Computed values

r2SCAN+rVV10 with PBEsol's Born charges and ε∞ predicts that a (001)-oriented SrTiO3/BaTiO3 perovskite superlattice (1 and 1 cation planes in turn, stress-free, space group Cm, pseudocubic axes a ≤ b, single domain at 0 K and fixed strain) (remark: this method missed its lab check; seems to include a switch that may be irreversible; the cell is polar, so this may be a frozen ferroelectric's response; omits the quantum motion that keeps real SrTiO3 non-polar) has a cross-plane relative permittivity ε_r between applied fields of ±1 MV/cm of 265, a polarization induced by 1 MV/cm (normal to the layers, in the stiffer sense) of 6.29 μC/cm², an energy density stored at 1 MV/cm (normal to the layers, in the stiffer sense) of 2.80 J/cm³, a polarization induced by 1 MV/cm (normal to the layers, in the softer sense) of 40.38 μC/cm² and an energy density stored at 1 MV/cm (normal to the layers, in the softer sense) of 3.63 J/cm³.